DFT results

When a 2D form of In4TeS3 is calculated with HSE06 (remark: doubtful), the E_vac − E_VBM is 6.06 eV.
When a (0001)-oriented alpha-quartz GeO2 surface (7.7 Å thick layer) is calculated with r2SCAN, the E_vac − E_VBM is 8.65 eV.
When a (11-20)-oriented SnPb2S2Se surface [P3m1] (4.3 Å thick layer) is calculated with PBE, the E_vac − E_VBM is 4.64 eV.
When the (010) surface of Al5InP3As3 [Cm] (6.0 Å film) is calculated with LDA, the E_vac − E_VBM is 5.52 eV.
When a 2D form of Ga6Se3TeS2 is calculated with PBEsol, the E_vac − E_VBM is 5.88 eV.
When a (11-20)-oriented SnZnCTe surface [R3m] (3.8 Å thick layer) is calculated with PBEsol, the E_vac − E_VBM is 5.07 eV.
When a (010)-oriented AlGa2As2Sb surface [Imm2] (4.1 Å thick layer) is calculated with PBEsol, the E_vac − E_VBM is 4.97 eV.
When substitutional tellurium on the sulfur site (Te_S) in a sheet of WS2 (1 out of 24) is calculated with r2SCAN (remark: doubtful), the E_vac − E_VBM is 5.89 eV.
When a 2D form of Mo3WS8 [Pm] (1L) is calculated with PBE, the E_vac − E_VBM is 5.80 eV.
We ran HSEsol on a 2D form of TiAsI [P3m1] (2L) (remark: doubtful) and found that its E_vac − E_VBM is 6.10 eV.
We ran PBEsol on a (010)-oriented CaSrSi surface [Pnma] (7.3 Å thick layer) and found that its E_vac − E_VBM is 3.04 eV.
When a sheet of β-V2O5 [P21/m] (2 layers) is calculated with HSEsol, the E_vac − E_VBM is 9.89 eV.
We ran r2SCAN on a (010)-oriented VLi2O3 surface [Cc] (4.2 Å thick layer) and found that its E_vac − E_VBM is 3.43 eV.
When a 2D form of PtSnSe4 [C2/m] (1L) is calculated with SCAN, the E_vac − E_VBM is 5.76 eV.
We ran r2SCAN+D3(BJ) on a 2D form of PtSnS2Se2 [P2/m] (3L) and found that its E_vac − E_VBM is 6.03 eV.
When a (010)-oriented SnGe2Se3 surface [Cm] (8.0 Å thick layer) is calculated with PBEsol, the E_vac − E_VBM is 4.79 eV.
When a (11-20)-oriented Ga5P3As2 surface [R3m] (5.9 Å thick layer) is calculated with HSE03, the E_vac − E_VBM is 5.58 eV.
We ran PBEsol on the (10-11) surface of ilmenite-type MgGeO3 [R-3] (8.2 Å film) and found that its E_vac − E_VBM is 5.89 eV.
We ran PBE+D4 on a (100)-oriented SiO2 surface [Pna21] (5.1 Å thick layer) and found that its E_vac − E_VBM is 8.65 eV. In experiments on SiO2 (amorphous), the ionisation energy is 9.4 eV.
We ran vdW-DF-C09 on a (100)-oriented NbYO4 surface [P21] (10.2 Å thick layer) and found that its E_vac − E_VBM is 6.70 eV.
We ran r2SCAN on the (010) surface of Ga2AlN3 [Imm2] (19.1 Å film) and found that its E_vac − E_VBM is 6.12 eV.
When the (10-10) surface of InScS3 [P63/mmc] (10.8 Å film) is calculated with PBE, the E_vac − E_VBM is 5.76 eV.
We ran PBE on the (11-20) surface of CuPt-ordered InAlP2 [R3m] (8.0 Å film) and found that its E_vac − E_VBM is 5.53 eV.
When a sheet of AgF2 [P21/c] (2 layers) is calculated with PBE+D3(BJ), the E_vac − E_VBM is 7.08 eV.